The etch step *In + *AsH2 + HF(g) → *In-F + AsH3(g) (HF turning AsH2 into AsH3; once the site has reacted with 2 HF) on adsorbate-free InAs(110) (1.57 nm² slab model) was studied in HSE06-D3(BJ)//r²SCAN+rVV10 (remark: not checked against measurements), where its adsorption energy before reaction (negative if bound) equals -0.61 eV, its reaction energy (from the separated reactants to the separated products) equals 0.87 eV, its reaction energy (from the separated reactants to the separated products, at the best site found) equals 0.78 eV, its reaction energy (from the separated reactants to the adsorbed products, before desorption) equals -0.27 eV and its desorption energy of the gaseous product equals 1.14 eV. Within r2SCAN meta-GGA, O2Si [P3121] (alpha-quartz form, [2-1-10] tensile test, cell otherwise relaxed) (remark: past the first instability in r2SCAN) is found to have a strain energy (at 27.5% tensile strain) of 338.4 meV/atom. Within PBEsol on r²SCAN geometries, In incorporated on the Rh sublattice in RhSi (rhodium silicide) [Pnma] (remark: not checked against measurements) is found to have a solution energy (against bulk In and bulk Rh) of 3.10 eV. The reaction Sn-O + NH3 → Sn-NH2 + H-O of one molecule with one Sn-O bond in SnO2 in the amorphous state (scissile bond of 2.04 Å chosen to give a low-energy product, attacked Sn center 6-fold coordinated by O, departing O 2-fold by Sn with a bond angle of 141°) was studied in PBE0-D3(BJ) on r²SCAN+rVV10 geometries (remark: the same calculation in r2SCAN+rVV10 missed its lab check on reaction energies; a learned potential made the glass; other bonds change too; the search is unsure in glasses with a metal), where its reaction energy (from the free gas and the empty glass, negative if favourable) equals -1.02 eV. Within r²SCAN with half a core hole, an O atom (neighbours In at 2.07 Å (which has 5 O), In at 2.08 Å (5 O), In at 2.11 Å (4 O)) in In2O3 in the amorphous state (quenched structure 7, no defects, broadening of 1 eV, energy axis shifted so the ZnO peak matches experiment) (remark: such values missed their lab check; a learned potential made the glass) is found to have an onset of the O K-edge absorption (where the cross-section reaches 0.25 Mb) of 531.18 eV, a centroid of the O K-edge absorption (over 528 to 548 eV) of 538.67 eV, a peak energy of the O K-edge absorption (1st of 4 peaks) of 533.5 eV, a peak energy of the O K-edge absorption (2nd of 4 peaks) of 536.2 eV, a peak energy of the O K-edge absorption (3rd of 4 peaks) of 539.8 eV and a peak energy of the O K-edge absorption (4th of 4 peaks) of 546.2 eV. The band of the symmetric C-H stretch of CH3 bonded to Si (one mode per cell) at the reacting site after the step SiMe3(NMe2) → SiMe3* + NMe2* on bare β-Si3N4(0001) (1.5 nm² cell) was studied in DFT (PBEsol) (remark: not checked against measurements; the product may have lower forms), where its infrared intensity (per cell, field normal to the surface) equals 0.7 km/mol. A pair made of Cu incorporated on the Zn sublattice and a vacant O site in ZnO (zinc oxide) (spin magnetic moments of 0 and 1 μB in charge states +1 and 0, respectively) was studied in HSE06 hybrid DFT (remark: one charge is never the lowest (negative U)), where its mass-weighted displacement ΔQ between the charge states (+1/0) equals 10.72 amu^½ Å and its largest displacement of an atom between the charge states (+1/0) equals 0.73 Å. Within LAK on r²SCAN geometries, a Ga atom (bonded to 6 O at 1.87 to 2.22 Å) in Ga2O3 in the amorphous state (pristine, quenched model 8) (remark: such values missed their lab check; a learned potential made the glass) is found to have a quadrupole coupling C_Q of ⁷¹Ga of 9.0 MHz. Within r2SCAN meta-GGA, a Ga atom (bonded to 5 O; to 4 O without the defect; 3.96 Å from the defect) at an O vacancy (charge 0; the missing O was bonded to 2 Ga and 1 Zn; nearest metals Ga at 1.5 Å, Ga at 1.7 Å, Zn at 2.5 Å, Ga at 3.5 Å and Ga at 3.8 Å) in gallium zinc oxide (amorphous, 1 Ga per 1 Zn) (remark: such values missed their lab check; a learned potential made the glass) is found to have a quadrupole coupling C_Q of ⁷¹Ga of 22.6 MHz and a field-gradient asymmetry η of 0.47. F-43m 3C-SiC with O impurities filling 3.12% of the Si sites (N_O = 1.5×10²¹ cm⁻³) (neutral dopants in a periodic supercell, undoped r2SCAN lattice parameters, C2v site symmetry, without SOC) was studied in r2SCAN meta-GGA (remark: not checked against measurements), where its shift on doping of the lowest level into which the valence band edge splits (minority spin) equals -0.085 eV, its spectral weight of the lowest level into which the valence band edge splits (minority spin) equals 31 %, its shift on doping of the second-lowest level into which the valence band edge splits (minority spin) equals 0.029 eV, its spectral weight of the second-lowest level into which the valence band edge splits (minority spin) equals 30 %, its shift on doping of the third-lowest level into which the valence band edge splits (minority spin) equals 0.148 eV and its spectral weight of the third-lowest level into which the valence band edge splits (minority spin) equals 26 %. Within RPBE on r²SCAN geometries, germanium impurity atoms dissolved in Ru-Al compound Ru2Al3 [I4/mmm] (chemical-potential range limited by precipitation of the pure elements or by vacancies forming spontaneously, without other compounds as competing phases) (remark: the same calculation in r2SCAN missed its lab check; this route is in doubt) is found to have an equilibrium activation energy of diffusion by Ru vacancies, from its most stable site (Ru-rich) of 7.66 eV, an equilibrium activation energy of diffusion by Al vacancies, from its most stable site (Ru-rich) of 2.50 eV, an equilibrium activation energy of diffusion by Ru vacancies, from its most stable site (Al-rich) of 3.17 eV and an equilibrium activation energy of diffusion by Al vacancies, from its most stable site (Al-rich) of 3.62 eV. A Ga atom (with a share of the trapped electrons; neighbours O at 1.91, 1.92, 2.04 and 2.08 Å; nearest metal Ga at 3.00 Å; 1.52 Å from the defect) at an O vacancy (charge 0; the missing O was bonded to 3 In and 1 Ga; nearest metals Ga at 1.5 Å, In at 2.0 Å, In at 2.4 Å, In at 2.5 Å and Ga at 3.5 Å) in indium gallium oxide (amorphous, 1 In per 1 Ga) was studied in r2SCAN meta-GGA (remark: not checked against measurements; a learned potential made the glass; with the core hole its sign may differ), where its initial-state Ga 1s binding-energy shift (relative to its element's mean in the defect-free film) equals 0.13 eV and its initial-state Ga 1s binding-energy shift (relative to the same atom without the defect) equals 0.22 eV. A pair made of antisite N on the B sublattice and O incorporated on the N sublattice in h-BN (at the measured lattice, charge +1, Cs symmetry, atom: the defect's N, with 2 N as neighbours) was studied in RPBE, where its single-atom (Einstein) wavenumber (stiffest axis, with all other atoms held) equals 958 cm-1. A surface Rh atom (bonded to H and 9 Rh, and to Si of the adsorbate; 0.1 Å above the adsorbate-free surface's top heavy atom; one of 2 alike) beside intact adsorbed SiH2 on Rh(111) (clean surface) (θ = 1.01 nm⁻²) was studied in PBEsol ΔSCF on r²SCAN+rVV10 geometries (remark: its lab check passed, but had no case like this; partly dissociated, with a bond stretched by over 18%; at best metastable, as a reacted form is lower), where its core-level Rh 3d5/2 binding energy (from the Fermi level, calibrated to one measured line) equals 307.19 eV and its core-level Rh 3d5/2 binding-energy shift (relative to the substrate's own line) equals -0.03 eV. Within r²SCAN molecular dynamics, the recoil ejection of Ge from the surface of clean Ge(100)-p(2×2) buckled-dimer surface after addition of 0.8 O atoms per nm² (Ge launched straight out along the surface normal, 2×Ge-Ge + 1×Ge-O bonds, 0.07 Å under the highest atom, A = 1.28 nm², T = 0 K) (remark: not checked against measurements) is found to have an outward kinetic energy left to the GeO once it has escaped (estimated after a recoil of 6.258 eV) of 0.14 eV, an outward kinetic energy left to the GeO once it has escaped (estimated after a recoil of 7.931 eV) of 0.96 eV and an outward kinetic energy left to the GeO once it has escaped (estimated after a recoil of 8.367 eV) of 0.78 eV. Within harmonic transition-state theory on r²SCAN+rVV10//rev-vdW-DF2, the reaction Si2H6* + Br* → SiH3SiH2* + HBr* on Si-terminated Mo3Si(110) precovered with 7.4 Br per nm² (lateral cell area: 1.35 nm²) (remark: the same calculation in rev-vdW-DF2 missed its lab check on clean surfaces' barriers; the layer rearranges into a higher form than its reference, and a lower one may exist; the barrier may be too low, as DFT didn't follow the whole path) is found to have a log10 of the forward rate constant in s⁻¹ (200 °C, per site at unit coverages) of -3.7, a log10 of the forward rate constant in s⁻¹ (300 °C, per site at unit coverages) of -1.1 and a log10 of the forward rate constant in s⁻¹ (400 °C, per site at unit coverages) of 0.7. Within r²SCAN ΔSCF on r²SCAN+rVV10 geometries, a surface Hf atom (bonded to 6 O, and to O of the adsorbate; 1.9 Å below the adsorbate-free surface's top heavy atom) beside the adsorbed product of the step O-Ta(NMe2)4* + H2O → O-Ta(NMe2)3(OH)* + HNMe2 (earlier: Ta(NMe2)5 binds at O-H and loses NMe2 as HNMe2) on hydroxylated monoclinic HfO2(-111), with 2.3 terminal OH and 2.3 bridging OH per nm² (coverage 0.76 per nm²) (remark: its lab check passed, but had no case like this; its calibration, in a metal, may not carry over; the product may have lower forms; less sure for a transition metal in a compound) is found to have a core-level Hf 4f7/2 binding energy (from the vacuum level of the adsorbate-free surface, calibrated to one measured line) of 21.32 eV. Randomly placed Nb atoms on Ta sites in Ta [Im-3m] (25.0 per 100 lattice sites, atoms at rest, averaged over directions) was studied in PBEsol + Kubo-Greenwood (remark: spin-orbit coupling, which is left out, would probably raise it), where its residual resistivity equals 2.5 μΩ cm and its residual resistivity per defect concentration equals 0.10 μΩ cm per % of sites. Interstitial As (As_i) diffusion in hafnon (HfO4Si) (path: the lowest for long-range travel, charge +3) was studied in DFT (PBEsol) (remark: a rival form or path lies close; not checked against measurements), where its migration volume (positive if pressure raises the barrier) equals -1.6 Å³, its slope of the migration barrier with tensile biaxial strain in the (001) plane equals 94 meV/%, its slope of the migration barrier with tensile strain under uniaxial stress along [100] (minimum over orientations) equals 36 meV/% and its slope of the migration barrier with tensile strain under uniaxial stress along [100] (maximum over orientations) equals 52 meV/%. a nearest-neighbor C_S–C_S pair on opposite sides of a free-standing 2H-MoS2 monolayer was studied in rev-vdW-DF2 (remark: not checked against measurements), where its binding energy (positive if they attract) (between neutral defects) equals 0.40 eV. Within r²SCAN-D4 on a saddle from the learned potential OrbMol-v2, the reaction of Pt(OH)Cl(CO)2 with H2O to form Pt(OH)2(CO)2 and HCl in the gas phase (remark: not checked against measurements; DFT didn't confirm this saddle) is found to have a transition-state electronic energy relative to the separated reactants (singlet path, step 1 of 2) of 54.1 kJ/mol and a transition-state electronic energy relative to the separated reactants (singlet path, step 2 of 2) of 44.4 kJ/mol. Within r2SCAN meta-GGA, the 18 Ga atoms in amorphous indium gallium zinc oxide with an atomic ratio of In:Ga:Zn = 1:1:2 (pristine, quenched model 8) (remark: not checked against measurements; a learned potential made the glass) is found to have a standard deviation over atoms of the initial-state Ga 1s shift of 0.23 eV, a lowest initial-state Ga 1s binding-energy shift (relative to their mean) of -0.47 eV and a highest initial-state Ga 1s binding-energy shift (relative to their mean) of 0.41 eV. Within ωB97M-V/SMD//B3LYP-D4, the aqueous cleavage of the Ga-O bond of Ga(OH)2(H2O)-OZn(OH)(H2O)2 (a cluster model of an oxide of In, Ga, Zn or Sn, such as IGZO or ITO) by HF with H3O⁺ (3 further explicit waters, etchant at 1 mol/L, its parts already together, a path on which the metal first binds the new group) (remark: this method missed its lab check; the metal has fewer neighbors than in many solids, so may react far more easily than its film; the metal may hold too few waters; ωB97M-V's barriers on metals are below measured ones; forms with a further bridge, which can be much lower, were left out) is found to have a Gibbs energy barrier at 25 °C (largest rise from the reactants or any minimum reached first) of 53.6 kJ/mol and a log10 of the Eyring rate per bond in s⁻¹ (25 °C, 1 mol/L of preassociated etchant) of 3.4. Vacancy-mediated migration of Ca in TiN (titanium nitride) [Fm-3m] (substitutional on the Ti site, paired with V_Ti) was studied in optB86b-vdW on r²SCAN geometries (remark: not checked against measurements), where its solute-vacancy binding energy (positive if they attract) equals 0.02 eV.